First-principles data

## HfRhIn5 (P4/mmm)
DFT-r2SCAN results
n(In 5p) per atom summed over filled states: 2.0
barycentre of the filled part of the In 5p band referenced to the Fermi energy: -3.90 eV

## Ag2BiCl6 (#136)
r2SCAN+rVV10 results
n(Ag 4d) per atom summed over filled states: 9.7
barycentre of the filled part of the Ag 4d band referenced to the Fermi energy: -2.65 eV
n(Bi 6s) per atom summed over filled states: 2.0
barycentre of the filled part of the Bi 6s band referenced to the Fermi energy: -9.63 eV
n(Bi 6p) per atom summed over filled states: 1.8
n(Cl 3p) per atom summed over filled states: 5.5

## Dy2Mo3O10(SeO3)2·H2O (P21/m)
DFT-r2SCAN results
n(Se 4p) per atom summed over filled states: 2.1
band center ε_4p − E_VBM of occupied Se states: -4.93 eV
n(O 2p) per atom summed over filled states: 4.8
band center ε_2p − E_VBM of occupied O states: -3.19 eV

## PdAu3Sn4 (#13)
DFT-r2SCAN results
n(Sn 5p) per atom summed over filled states: 2.5
barycentre of the filled part of the Sn 5p band referenced to the Fermi energy: -3.55 eV

## La8Rh2IrPt (#10)
DFT-r2SCAN results
n(Ir 5d) per atom summed over filled states: 7.9
barycentre of the filled part of the Ir 5d band referenced to the Fermi energy: -3.07 eV
n(Pt 5d) per atom summed over filled states: 8.8
barycentre of the filled part of the Pt 5d band referenced to the Fermi energy: -4.07 eV

## Sc6CSb2 (#225)
DFT-r2SCAN results
n(Sc 3d) per atom summed over filled states: 1.9
barycentre of the filled part of the Sc 3d band referenced to the Fermi energy: -1.95 eV
n(C 2p) per atom summed over filled states: 3.5
barycentre of the filled part of the C 2p band referenced to the Fermi energy: -3.17 eV
n(Sb 5s) per atom summed over filled states: 1.6
barycentre of the filled part of the Sb 5s band referenced to the Fermi energy: -10.45 eV

## Ca2IrSi (Amm2)
DFT-r2SCAN results
n(Ir 5d) per atom summed over filled states: 8.5
barycentre of the filled part of the Ir 5d band referenced to the Fermi energy: -2.55 eV
n(Si 3p) per atom summed over filled states: 3.5
barycentre of the filled part of the Si 3p band referenced to the Fermi energy: -2.93 eV

## MgV6O5F19 (#1)
r2SCAN+U+rVV10 results
n(V 3d) per atom summed over filled states: 2.8
band center ε_3d − E_VBM of occupied V states: -5.34 eV
n(O 2p) per atom summed over filled states: 4.6
band center ε_2p − E_VBM of occupied O states: -4.33 eV
n(F 2p) per atom summed over filled states: 5.5
band center ε_2p − E_VBM of occupied F states: -5.09 eV

## AgIn4Bi (C2/m)
DFT-r2SCAN results
n(Ag 4d) per atom summed over filled states: 9.8
barycentre of the filled part of the Ag 4d band referenced to the Fermi energy: -5.50 eV
n(In 5s) per atom summed over filled states: 1.4
barycentre of the filled part of the In 5s band referenced to the Fermi energy: -4.80 eV
n(In 5p) per atom summed over filled states: 1.8
barycentre of the filled part of the In 5p band referenced to the Fermi energy: -3.43 eV

## Mg3Rh2In7 (C2/c)
DFT-r2SCAN results
n(Rh 4d) per atom summed over filled states: 8.6
barycentre of the filled part of the Rh 4d band referenced to the Fermi energy: -2.66 eV
n(In 5s) per atom summed over filled states: 1.2
barycentre of the filled part of the In 5s band referenced to the Fermi energy: -5.91 eV
n(In 5p) per atom summed over filled states: 2.3
barycentre of the filled part of the In 5p band referenced to the Fermi energy: -3.34 eV

## BaZnAl3 (#107)
DFT-r2SCAN results
n(Ba 5p) per atom summed over filled states: 5.9
barycentre of the filled part of the Ba 5p band referenced to the Fermi energy: -13.26 eV
n(Zn 3d) per atom summed over filled states: 9.9
barycentre of the filled part of the Zn 3d band referenced to the Fermi energy: -7.37 eV
n(Al 3p) per atom summed over filled states: 2.6
barycentre of the filled part of the Al 3p band referenced to the Fermi energy: -2.62 eV

## Nb2Mn4Zn3C3 (#15)
DFT-r2SCAN results
n(Nb 4d) per atom summed over filled states: 4.3
barycentre of the filled part of the Nb 4d band referenced to the Fermi energy: -2.92 eV
n(Mn 3d) per atom summed over filled states: 5.7
barycentre of the filled part of the Mn 3d band referenced to the Fermi energy: -2.79 eV
n(Zn 3d) per atom summed over filled states: 9.9
barycentre of the filled part of the Zn 3d band referenced to the Fermi energy: -7.35 eV